When Al<sub>2</sub>Zn<sub>2</sub>HgNb<sub>2</sub>Si<sub>2</sub> (space group Cmcm) is calculated with DFT-r2SCAN, the net magnetic moment μ is 0.00 μB/atom.